Calculated properties

- Ru$_{4}$GeSi$_{3}$ (space group R3, No. 146), (0001) biaxial strain, ε = -1%: DFT (PBEsol) ε$_{zz}$ (z normal to the (0001) plane) 0.677 %
- InGaO$_{3}$ (space group R32, No. 155), (0001) biaxial strain, ε = -1%: DFT (PBEsol) ε$_{zz}$ (z normal to the (0001) plane) 0.960 %
- In$_{2}$Al$_{3}$As$_{5}$ (space group R3m, No. 160), (0001) biaxial strain, ε = -3%: DFT (PBEsol) ε$_{zz}$ (z normal to the (0001) plane) 1.789 %
- hexagonal close-packed yttrium, (0001) biaxial strain, ε = +1.2%: DFT (PBEsol) ε$_{zz}$ (z normal to the (0001) plane) -0.688 %
- MoSTe (space group P3m1, No. 156), (0001) biaxial strain, ε = +2%: rVV10 ε$_{zz}$ (z normal to the (0001) plane) -0.954 %
- In$_{6}$AlP$_{5}$As$_{2}$ (space group R3m, No. 160), (0001) biaxial strain, ε = +3%: DFT (PBEsol) ε$_{zz}$ (z normal to the (0001) plane) -1.709 %
- MoSn$_{2}$ (space group P6$_{2}$22, No. 180), (0001) biaxial strain, ε = -1.6%: DFT (PBEsol) ε$_{zz}$ (z normal to the (0001) plane) 1.047 %
- ScGa2AlO6 (space group R3), -3% biaxial strain in the (0001) plane: DFT (PBEsol) ε$_{zz}$ (z normal to the (0001) plane) 2.416 %
- W$_{3}$ZrS$_{4}$Se$_{4}$ (space group P$\bar{6}$m2, No. 187), (0001) biaxial strain, ε = +2.4%: PBE+D3(BJ) ε$_{zz}$ (z normal to the (0001) plane) -1.016 %
- LiSr$_{3}$IrO$_{6}$ (space group R$\bar{3}$c, No. 167), (0001) biaxial strain, ε = +1%: DFT (PBEsol) ε$_{zz}$ (z normal to the (0001) plane) -0.621 %
- Ge$_{5}$S$_{4}$Se$_{6}$ (space group P$\bar{3}$m1, No. 164), (0001) biaxial strain, ε = +3.6%: rev-vdW-DF2 ε$_{zz}$ (z normal to the (0001) plane) -5.690 %
- TaNbCo4 (space group P-3m1), -1% biaxial strain in the (0001) plane: DFT (PBE) ε$_{zz}$ (z normal to the (0001) plane) 0.776 %
- NbWSe4 (space group P-6m2), -3.6% biaxial strain in the (0001) plane: PBE+D3(BJ) ε$_{zz}$ (z normal to the (0001) plane) 1.413 %
- Zr$_{4}$Ge$_{3}$Sn (space group P3m1, No. 156), (0001) biaxial strain, ε = +2.4%: DFT (PBEsol) ε$_{zz}$ (z normal to the (0001) plane) -1.938 %
- Hf3Zr2N5 (space group R-3m), -2% biaxial strain in the (0001) plane: DFT (PBE) ε$_{zz}$ (z normal to the (0001) plane) 1.755 %
- Ge$_{3}$Sn$_{3}$N$_{8}$ (space group P$\bar{6}$, No. 174), (0001) biaxial strain, ε = -1.2%: DFT (PBE) ε$_{zz}$ (z normal to the (0001) plane) 0.350 %
- WS$_{2}$ (tungsten disulfide) (space group P6$_{3}$/mmc, No. 194), (0001) biaxial strain, ε = +0.5%: PBE+D3(BJ) ε$_{zz}$ (z normal to the (0001) plane) -0.161 %
- Si$_{2}$GeSn (space group P3m1, No. 156), (0001) biaxial strain, ε = -2%: DFT (PBE) ε$_{zz}$ (z normal to the (0001) plane) 0.717 %
- MgCdZn$_{2}$S$_{4}$ (space group P3m1, No. 156), (0001) biaxial strain, ε = +1%: DFT (PBEsol) ε$_{zz}$ (z normal to the (0001) plane) -0.752 %
- SiSn (space group R3m), -1.5% biaxial strain in the (0001) plane: DFT (PBEsol) ε$_{zz}$ (z normal to the (0001) plane) 0.809 %
- Sc$_{2}$AlBiO$_{6}$ (space group R3, No. 146), (0001) biaxial strain, ε = -2%: DFT (PBEsol) ε$_{zz}$ (z normal to the (0001) plane) 1.897 %
- W$_{2}$SeTe$_{3}$ (space group P3m1, No. 156), (0001) biaxial strain, ε = +2.4%: rVV10 ε$_{zz}$ (z normal to the (0001) plane) -1.247 %
- 24R-silicon carbide (space group R3m, No. 160), (0001) biaxial strain, ε = +3%: DFT (PBEsol) ε$_{zz}$ (z normal to the (0001) plane) -0.592 %
- O3-NaScO2 (space group R-3m), +1.5% biaxial strain in the (0001) plane: DFT (PBEsol) ε$_{zz}$ (z normal to the (0001) plane) -0.691 %